Computed values

[DFT (r2SCAN)] Na2P2Si [No. 72]: hole conductivity effective mass (directional harmonic mean) = 1.177 m0